{"formula": "rhombohedral As1 Bi1 Mn2 O6", "sg": "R3", "xc": "GGA-PBE", "density [g/cm³]": 6.201, "mean distance to the nearest neighbour [Å]": 1.937, "lattice constant a [Å]": 5.586, "lattice constant c [Å]": 14.56, "mean distance from the As site to its 3 nearest neighbours [Å]": 1.875}
{"formula": "B1 PbS", "case": "under biaxial strain of +0.75% in the (001) plane", "lab value": "unstrained PbS (galena, Fm-3m): density = 7.58 g/cm³ (specific gravity)", "xc": "GGA-PBE", "density [g/cm³]": 7.252, "mean distance to the nearest neighbour [Å]": 2.996, "shortest distance from Pb to its first shell of neighbours [Å]": 2.996, "longest distance from Pb to its first shell of neighbours [Å]": 3.024, "strain normal to the (001) plane [%]": -0.177}
{"formula": "BN", "sg": "P-6m2", "lab value": "BN (cubic, F-43m): bulk modulus = 400 GPa", "xc": "rev-vdW-DF2", "bulk modulus [GPa]": 140}
{"formula": "hexagonal vanadium molybdenum telluride (VMoTe₄)", "sg": "P6̄m2", "case": "at the lattice parameters of TaMoTe₄", "xc": "rev-vdW-DF2", "magnetic moment [μB per atom]": 0.15}